According to PBEsol, orthorhombic ordered Ta0.75Nb0.25Pt (Fmm2) has a longitudinal speed of sound in a polycrystal of 4.825 km/s, a transverse speed of sound in a polycrystal of 2.578 km/s and an elastic Debye temperature of 340.7 K. At the optPBE-vdW level, cubic La4SeO3 (Pm-3m) shows a longitudinal speed of sound in a polycrystal of 4.961 km/s, a transverse speed of sound in a polycrystal of 2.779 km/s and an elastic Debye temperature of 334.7 K. According to PBEsol, rhombohedral ordered Ga0.2Al0.8As (R3m) has a longitudinal speed of sound in a polycrystal of 5.582 km/s, a transverse speed of sound in a polycrystal of 3.163 km/s and an elastic Debye temperature of 369.2 K. At the PBEsol level, orthorhombic TaVGe (Fmmm) shows a longitudinal speed of sound in a polycrystal of 5.247 km/s, a transverse speed of sound in a polycrystal of 2.763 km/s and an elastic Debye temperature of 370.6 K. At the HSE06 level, cubic MnZn3O4 (P-43m) shows a longitudinal speed of sound in a polycrystal of 5.987 km/s, a transverse speed of sound in a polycrystal of 2.724 km/s and an elastic Debye temperature of 396.2 K. According to PBEsol, monoclinic ordered Hf0.75Zr1.25Al (Cm) has a longitudinal speed of sound in a polycrystal of 4.935 km/s, a transverse speed of sound in a polycrystal of 2.796 km/s and an elastic Debye temperature of 339.9 K. At the PET-OMAD-S (machine-learned potential) level, cubic MgYAuAg (F-43m) shows a longitudinal speed of sound in a polycrystal of 3.580 km/s, a transverse speed of sound in a polycrystal of 1.631 km/s and an elastic Debye temperature of 201.2 K. At the PBEsol level, tetragonal Ba4H4AtCl3 (I4mm) shows a longitudinal speed of sound in a polycrystal of 2.987 km/s, a transverse speed of sound in a polycrystal of 1.569 km/s and an elastic Debye temperature of 180.5 K.